First-principles data

According to transition-state theory on r2SCAN+rVV10, the ligand transfer F* + BCl3 → Cl* + BFCl2, which hands Cl to a top Ba atom (originally bonded to 7 F) on BaF2(111) (in-plane supercell area: 1.48 nm2) (remark: this method missed its lab check on barriers; a lower path may exist; the products lie above the transition state; the saddle may be that of another motion) has a log10 of the first-order rate constant in s⁻¹ for reaction of the adsorbed reactant at 150 °C of 7.3, a log10 of the first-order rate constant in s⁻¹ for reaction of the adsorbed reactant at 250 °C of 8.4 and a log10 of the first-order rate constant in s⁻¹ for reaction of the adsorbed reactant at 350 °C of 9.2.
According to transition-state theory on RPBE//r2SCAN+rVV10, the reaction AlMe3 → AlMe2* + Me* (dissociative adsorption) on bare anatase TiO2(101) (1.16 nm² cell) (remark: r2SCAN+rVV10 missed its lab check on barriers) has a log10 of the first-order rate constant in s⁻¹ for barrier crossing from the adsorbed state at 100 °C of 8.1, a log10 of the first-order rate constant in s⁻¹ for barrier crossing from the adsorbed state at 200 °C of 9.2, a log10 of the first-order rate constant in s⁻¹ for barrier crossing from the adsorbed state at 300 °C of 9.9 and a log10 of the first-order rate constant in s⁻¹ for barrier crossing from the adsorbed state at 400 °C of 10.5.
According to transition-state theory on RPBE//r2SCAN+rVV10, the reaction Cl* + SiMe3* → SiMe3Cl (ligand's removal by a reducing agent's fragment; following SiMe3Cl → SiMe3* + Cl*; the grafted Si is bonded to three Ta of the surface) on Ta(110) clean surface (1.23 nm² simulation cell) (remark: not checked against measurements) has a decadic logarithm of the kinetic constant for passing over the barrier, k in s⁻¹, at 100 °C of -9.8, a decadic logarithm of the kinetic constant for passing over the barrier, k in s⁻¹, at 200 °C of -4.9, a decadic logarithm of the kinetic constant for passing over the barrier, k in s⁻¹, at 300 °C of -1.6 and a decadic logarithm of the kinetic constant for passing over the barrier, k in s⁻¹, at 400 °C of 0.7.
According to transition-state theory on rev-vdW-DF2//r2SCAN+rVV10, the reaction O-H* + ZnMe2 → O-ZnMe* + CH4 (first ligand exchange) on rutile SnO2(110), hydroxylated with 4.7 terminal OH/nm² and 4.7 bridging OH/nm² (1.29 nm² simulation cell) (remark: r2SCAN+rVV10 missed its lab check on barriers; sensitive to the slab's thickness) has a log₁₀ of the first-order rate constant for reaction from the adsorbed state, in s⁻¹, at 300 °C of 9.4 and a log₁₀ of the first-order rate constant for reaction from the adsorbed state, in s⁻¹, at 400 °C of 9.8.
At the transition-state theory on rev-vdW-DF2//r2SCAN+rVV10 level, the etch step (*Ge)GeF3 → *GeF + GeF2(g) (GeF2 leaving; once the site has reacted with 2 HF) on Ge(111), with one H on each top Ge atom (1.25 nm² cell) (remark: r2SCAN+rVV10 missed its lab check on barriers) shows a lg(k/s⁻¹) for surmounting the energy barrier at 25 °C of 2.4, a lg(k/s⁻¹) for surmounting the energy barrier at 250 °C of 7.3 and a lg(k/s⁻¹) for surmounting the energy barrier at 600 °C of 9.9.
According to transition-state theory on rev-vdW-DF2//r2SCAN+rVV10, the reaction N-H* + SiH3Cl → N-SiH3* + HCl (first ligand exchange) on (0001) face of β-Si3N4 bearing 6.0 NH2 and 6.0 NH per 100 Å² (computational cell spanning 1.50 nm^2) (remark: r2SCAN+rVV10 missed its lab check on barriers; the products lie above the transition state) has a log10(k/s⁻¹) for barrier crossing from an intermediate at 300 °C of 9.0 and a log10(k/s⁻¹) for barrier crossing from an intermediate at 400 °C of 9.5.
According to transition-state theory on HSE06-D3(BJ)//r2SCAN+rVV10, the reaction PHC(CH3)3* → PH* + H* + CH2C(CH3)2(g) (β-hydride elimination; the group's β H atom goes to a surface Sb atom that is three or more bonds from its site) at two bonded surface atoms (Ga-PHC(CH3)3 and Sb-H) on GaSb (110) surface, otherwise clean (1.58 nm² simulation cell) (remark: not checked against measurements; a lower path may exist; the products lie above the transition state) has a log10[k(400 °C)/s⁻¹], starting from the first state of the path of -6.4, a log10[k(550 °C)/s⁻¹], starting from the first state of the path of -2.6 and a log10[k(700 °C)/s⁻¹], starting from the first state of the path of 0.1.
According to transition-state theory on r2SCAN+rVV10, the reaction O-Fe(iPr-amd)* + NH3 → O-Fe(NH2)* + HiPr-amd (co-reactant's ligand exchange; following O-H* + Fe(iPr-amd)2 → O-Fe(iPr-amd)* + HiPr-amd; the grafted Fe is bonded to one O and one OH of the surface; iPr-amd = N,N'-diisopropylacetamidinato) on hydroxylated α-cristobalite SiO2(101) with 4.9 single silanols per nm² (1.63 nm² simulation cell) (remark: this method missed its lab check on barriers; the products lie above the transition state) has a log₁₀ of the first-order rate constant for reaction from the adsorbed state, in s⁻¹, at 400 °C of 6.9.
According to transition-state theory on rev-vdW-DF2//r2SCAN+rVV10, the reaction OH* + N2H4 → NHNH2* + H2O (surface group's replacement) on α-Al2O3(0001) hydroxylated to 15.3 bridging OH/nm² (computational cell spanning 1.37 nm^2) (remark: not checked against measurements; a higher saddle may lie on the way; the product isn't quite the equation's; the products lie above the transition state) has a log10 of the first-order rate constant in s⁻¹ for barrier crossing from the adsorbed state at 100 °C of -22.7, a log10 of the first-order rate constant in s⁻¹ for barrier crossing from the adsorbed state at 200 °C of -15.0, a log10 of the first-order rate constant in s⁻¹ for barrier crossing from the adsorbed state at 300 °C of -10.0 and a log10 of the first-order rate constant in s⁻¹ for barrier crossing from the adsorbed state at 400 °C of -6.5.
At the transition-state theory on r2SCAN+rVV10 level, the ligand transfer F* + BF2Cl → Cl* + BF3, which hands Cl to a top Hf atom (originally bonded to 6 F) on HfF4(100) (1.52 nm² cell) (remark: this method missed its lab check on barriers; the products lie above the transition state) shows a log10 of the first-order rate constant in s⁻¹ for reaction of the adsorbed reactant at 150 °C of 11.4, a log10 of the first-order rate constant in s⁻¹ for reaction of the adsorbed reactant at 250 °C of 11.7 and a log10 of the first-order rate constant in s⁻¹ for reaction of the adsorbed reactant at 350 °C of 12.0.
According to transition-state theory on HSE06-D3(BJ)//r2SCAN+rVV10, the etch step (*Ge)(*Si)(*SiH)GeF + HF(g) + H2O(g) → (*Ge)(*SiH)GeF2 + *SiH + H2O(g) (HF breaking the Ge-Si back bond, with H2O as the proton's relay) on H/Si0.5Ge0.5(100)-(2×1) at a coverage of one H on each dimer atom (at the Ge initially bonded to F (1.77 Å), Si (2.40 Å), Si (2.47 Å) and Ge (2.44 Å), breaking its 2.40 Å bond, 1.22 nm² cell) (remark: r2SCAN+rVV10 missed its lab check on barriers; one random arrangement of the alloy) has a base-10 logarithm of the first-order rate constant in s⁻¹ for reaction of the adsorbed reactant at 25 °C of -19.6, a base-10 logarithm of the first-order rate constant in s⁻¹ for reaction of the adsorbed reactant at 250 °C of -6.3 and a base-10 logarithm of the first-order rate constant in s⁻¹ for reaction of the adsorbed reactant at 600 °C of 0.8.
According to transition-state theory on rev-vdW-DF2//r2SCAN+rVV10, the etch step *PdBr + *Br → PdBr2(g) (the Pd is an adatom, and takes Br from the terrace) on Pd(111) with 1.0×10¹⁴ cm⁻² Br adsorbed on the terrace (in-plane supercell area: 1.05 nm2) (remark: not checked against measurements; a higher saddle may lie on the way; another form of the site takes a further ligand with no barrier; its electronic state is in doubt; the products lie above the transition state; the saddle may be that of another motion) has a decimal logarithm of the rate constant for surmounting the barrier (s⁻¹) at T = 25 °C of 10.9, a decimal logarithm of the rate constant for surmounting the barrier (s⁻¹) at T = 250 °C of 11.5 and a decimal logarithm of the rate constant for surmounting the barrier (s⁻¹) at T = 600 °C of 11.9.
At the transition-state theory on rev-vdW-DF2//r2SCAN+rVV10 level, the reaction CH3* + H* → CH2* + H2(g) (elimination from an adsorbed fragment; the group's H leaves with the other site's H) at two bonded surface atoms (Si-CH3 and C-H) on 4H-SiC(11-20) passivated with hydrogen except at the sites involved (computational cell spanning 1.07 nm^2) (remark: not checked against measurements) shows a barrier-crossing rate constant at 1100 °C expressed as log10(k/s⁻¹) of -0.6, a barrier-crossing rate constant at 1350 °C expressed as log10(k/s⁻¹) of 1.8 and a barrier-crossing rate constant at 1600 °C expressed as log10(k/s⁻¹) of 3.5.
At the transition-state theory on rev-vdW-DF2//r2SCAN+rVV10 level, the etch step *ZrBr + HBr(g) → *ZrBr-Br + H (on 1 O), where Br is shared with Zr (HBr splitting its H-Br bond; once the site has reacted with 1 HBr) on monoclinic ZrO2 (001) surface without adsorbates (lateral cell size: 1.07 nm²) (remark: not checked against measurements; a lower path may exist; the saddle may be that of another motion; the surface is metastable, as it has a lower form) shows a base-10 logarithm of the first-order rate constant in s⁻¹ for reaction of the adsorbed reactant at 25 °C of 9.7, a base-10 logarithm of the first-order rate constant in s⁻¹ for reaction of the adsorbed reactant at 250 °C of 11.1 and a base-10 logarithm of the first-order rate constant in s⁻¹ for reaction of the adsorbed reactant at 600 °C of 11.8.
According to transition-state theory on RPBE//r2SCAN+rVV10, the etch step *CoF + *F → CoF2(g) (the Co is an adatom, and takes F from the terrace) on Co(0001) with 1.2×10¹⁴ cm⁻² F adsorbed on the terrace (in-plane supercell area: 0.84 nm2) (remark: not checked against measurements; the products lie above the transition state) has a lg k from the beginning of the path, k in s⁻¹, at 25 °C of 6.3, a lg k from the beginning of the path, k in s⁻¹, at 250 °C of 9.1 and a lg k from the beginning of the path, k in s⁻¹, at 600 °C of 10.7.
At the transition-state theory on RPBE//r2SCAN+rVV10 level, the reaction NH2* → NH* + H* (decomposition of an adsorbed fragment; the group's H moves to a surface C atom that is bonded to its site) at the two atoms of one dimer (C-NH2 and bare C) on diamond(001)-2×1 with H on all other surface sites (1.01 nm² simulation cell) (remark: r2SCAN+rVV10 missed its lab check on barriers) shows a log10[k(700 °C)/s⁻¹], starting from the first state of the path of 6.4, a log10[k(900 °C)/s⁻¹], starting from the first state of the path of 7.5 and a log10[k(1100 °C)/s⁻¹], starting from the first state of the path of 8.4.
According to transition-state theory on rev-vdW-DF2//r2SCAN+rVV10, the reaction Al(CH3)3(g) → Al(CH3)2* + CH3* (dissociative adsorption; Al(CH3)2 goes to the Si rest atom and CH3 to the Si adatom) at an adatom and the nearest rest atom (bare Si and bare Si) on clean Si(111)-(2×2) with adatoms (1.54 nm² simulation cell) (remark: r2SCAN+rVV10 missed its lab check on barriers) has a log₁₀ of the first-order rate constant for reaction from the adsorbed state, in s⁻¹, at 400 °C of 10.9, a log₁₀ of the first-order rate constant for reaction from the adsorbed state, in s⁻¹, at 600 °C of 11.3, a log₁₀ of the first-order rate constant for reaction from the adsorbed state, in s⁻¹, at 800 °C of 11.6 and a log₁₀ of the first-order rate constant for reaction from the adsorbed state, in s⁻¹, at 1000 °C of 11.8.
At the transition-state theory on RPBE//r2SCAN+rVV10 level, the reaction In (second layer) + Si (top layer) → In (top layer) + Si (second layer) (direct exchange between the top two layers; the two bonded atoms swap places directly, with no adatom or vacancy to help) on bare Si(001)-(2×1) surface, biaxial strain +3.0% (2.51 nm² simulation cell) (remark: not checked against measurements; a bare dimer is flat rather than buckled in some state; its electronic state is in doubt; on this stretched face a flat dimer may be lower) shows a decadic logarithm of the kinetic constant for passing over the barrier, k in s⁻¹, at 400 °C of 7.3, a decadic logarithm of the kinetic constant for passing over the barrier, k in s⁻¹, at 600 °C of 8.7, a decadic logarithm of the kinetic constant for passing over the barrier, k in s⁻¹, at 800 °C of 9.6 and a decadic logarithm of the kinetic constant for passing over the barrier, k in s⁻¹, at 1000 °C of 10.2.
According to transition-state theory on rev-vdW-DF2//r2SCAN+rVV10, the reaction O-H* + SiH2Cl2 → O-SiH2Cl* + HCl (first ligand exchange) on hydroxylated wurtzite ZnO(10-10), with 3.0 terminal OH, 3.0 bridging OH and 3.0 H2O per nm² (1.34 nm² cell) (remark: r2SCAN+rVV10 missed its lab check on barriers; a higher saddle may lie on the way) has a log₁₀ of the first-order rate constant for reaction from the adsorbed state, in s⁻¹, at 300 °C of 7.3 and a log₁₀ of the first-order rate constant for reaction from the adsorbed state, in s⁻¹, at 400 °C of 8.2.
According to transition-state theory on HSE06-D3(BJ)//r2SCAN+rVV10, the ligand transfer F* + BF2Cl → Cl* + BF3, which hands Cl to a top La atom (originally bonded to 9 F) on LaF3(0001) (1.33 nm² cell) (remark: r2SCAN+rVV10 missed its lab check on barriers; a higher saddle may lie on the way; a lower path may exist; the products lie above the transition state) has a log10 of the first-order rate constant in s⁻¹ for reaction of the adsorbed reactant at 150 °C of 9.9, a log10 of the first-order rate constant in s⁻¹ for reaction of the adsorbed reactant at 250 °C of 10.6 and a log10 of the first-order rate constant in s⁻¹ for reaction of the adsorbed reactant at 350 °C of 11.0.
According to transition-state theory on RPBE//r2SCAN+rVV10, the etch step (*N)(*O)2SiF + HCl(g) → (*N)(*O)SiClF + *OH (HCl breaking the Si-O back bond) on amorphous Si2N2O with 1.7 NH2, 3.4 OH and 3.4 NH per nm² (at the Si that starts bonded to F at 1.59, O at 1.62, O at 1.62 and N at 1.70 Å, whose 1.62 Å bond breaks, 1.18 nm² cell) (remark: r2SCAN+rVV10 missed its lab check on barriers; a proton is already shared or passed in the adsorbed state; its edge-sharing tetrahedra may be unusually reactive; one patch of a glass that a learned potential made; one site of one small amorphous model; the surface is metastable, as it has a lower form) has a base-10 logarithm of the first-order rate constant in s⁻¹ for reaction of the adsorbed reactant at 25 °C of -13.5 and a base-10 logarithm of the first-order rate constant in s⁻¹ for reaction of the adsorbed reactant at 250 °C of -2.2.
At the transition-state theory on HSE06-D3(BJ)//r2SCAN+rVV10 level, the reaction O-H* + Ti(NMe2)4 → O-Ti(NMe2)3* + HNMe2 (first ligand exchange) on hydroxylated MgO(111), with 13.1 bridging OH per nm² (computational cell spanning 0.91 nm^2) (remark: r2SCAN+rVV10 missed its lab check on barriers; a higher saddle may lie on the way; crowded by its periodic images) shows a log10 of the first-order rate constant in s⁻¹ for barrier crossing from the adsorbed state at 100 °C of 2.3, a log10 of the first-order rate constant in s⁻¹ for barrier crossing from the adsorbed state at 200 °C of 4.5, a log10 of the first-order rate constant in s⁻¹ for barrier crossing from the adsorbed state at 300 °C of 6.0 and a log10 of the first-order rate constant in s⁻¹ for barrier crossing from the adsorbed state at 400 °C of 7.0.
At the transition-state theory on rev-vdW-DF2//r2SCAN+rVV10 level, the reaction O-H* + (O)2Zr(NMe2)2* → (O)3Zr(NMe2)* + HNMe2 (later ligand exchange; following O-H* + Zr(NMe2)4 → O-Zr(NMe2)3* + HNMe2 and then O-H* + O-Zr(NMe2)3* → (O)2Zr(NMe2)2* + HNMe2; the grafted Zr is bonded to three O of the surface) on hydroxylated monoclinic HfO2(001), with 7.6 bridging OH per nm² (1.06 nm² cell) (remark: r2SCAN+rVV10 missed its lab check on barriers; may be largely strain) shows a barrier-crossing rate constant at 100 °C expressed as log10(k/s⁻¹) of 6.4, a barrier-crossing rate constant at 200 °C expressed as log10(k/s⁻¹) of 7.9, a barrier-crossing rate constant at 300 °C expressed as log10(k/s⁻¹) of 8.9 and a barrier-crossing rate constant at 400 °C expressed as log10(k/s⁻¹) of 9.7.